Simulation summary

Ti-Nb-Ru-Al compound TiNbRu₄Al₂ in #123
functional: vdW-DF
cell volume per atom: 15.0 Å³/atom

lead tin selenide (Pb₄SnSe₅) in #139, (001) plane strained biaxially by -1.5%
functional: PET-OMat-S (machine-learned potential)
total energy per atom referenced to zero strain: 5.209 meV/atom
average in-plane stress (tensile positive): -1.983 GPa

As₂O₇Zn₂ in #12
functional: PBE0
calculated band-gap energy: 4.62 eV

BaO₆SnSrZr in #216
functional: DFT (PBEsol)
electron band mass: 0.39 m_e

lanthanum yttrium chromium oxide (LaYCr₂O₆) in #146, pressure: 5 GPa
functional: DFT (PBE)
directionally averaged hole effective mass (harmonic mean): 5.264 m_e
largest on-site spin moment: 2.208 Bohr magnetons

GeO₈Si₃ in #10, at the lattice parameters of ZrSi₃O₈
functional: PET-MAD-S 1.6+D3(BJ) (machine-learned potential)
G_Hill: 156.2 GPa
Young's modulus (Voigt–Reuss–Hill average): 361.6 GPa
polycrystalline Poisson's ratio ν (Hill average): 0.157
longitudinal wave speed c_L in a polycrystal: 9.317 km s⁻¹
transverse sound velocity v_t of the polycrystalline aggregate: 5.941 km s⁻¹
Debye temperature derived from elastic moduli: 937.8 K

Ga2AlSb3 in P3m1, P3m1 order with 33% unlike pairs
functional: DFT (PBE)
cell volume per atom: 30.1 Å³/atom

Si4C3Ge in Pm, -1% biaxial strain in the (001) plane
functional: r2SCAN+D3(BJ)-ATM
near-Fermi-level density of states (DOS, window half-width ≈ 0.2 eV): 0.110 states/eV per atom

zinc cadmium sulfide (Zn₂CdS₃) in #36
functional: r2SCAN meta-GGA
calculated E_g^dir: 2.279 eV

ScAlBN3 in P3m1
functional: DFT (PBE)
density: 3.321 g cm⁻³
average nearest-neighbour interatomic distance: 1.780 Å
a-axis lattice constant: 3.089 Å
unit cell dimension c: 15.10 Å
average Sc-site bond length (4 nearest neighbors): 2.029 Å

Ta3Al in Pm-3n
functional: r2SCAN meta-GGA
near-Fermi-level density of states (DOS, window half-width ≈ 0.2 eV): 1.333 states/eV per atom
elastic tensor component C11: 295.1 GPa
elastic tensor component C12: 130.8 GPa
elastic tensor component C44: -1554 GPa

GaIn₂PSb₂ in #119, -1% [001] uniaxial strain
functional: r2SCAN meta-GGA
lowest optical phonon frequency at Γ (imaginary shown as negative): 48.25 1/cm

As₄Ga₃In₃Sb₂ in #6
functional: MACE-MPA-0 (machine-learned potential)
G_Hill: 21.79 GPa
Young's modulus (Voigt–Reuss–Hill average): 56.75 GPa

B₂C₂Cd₃Ge₃ in #187, pressure: 6 GPa
functional: SevenNet-l3i5 (machine-learned potential)
cell volume per atom: 14.8 Å³/atom

Fe-Pt-Ni compound FePtNi₂ in #187, +1.2% [11̄00] uniaxial strain
functional: EAM (force field)
total energy per atom referenced to zero strain: 0.625 meV/atom
uniaxial stress (tension positive): 1.434 GPa

nickel copper nitride (Ni₂Cu₂N) in #123, -0.8% [110] uniaxial strain
functional: SevenNet-l3i5 (machine-learned potential)
total energy per atom referenced to zero strain: 0.169 meV/atom
uniaxial stress (tension positive): -0.633 GPa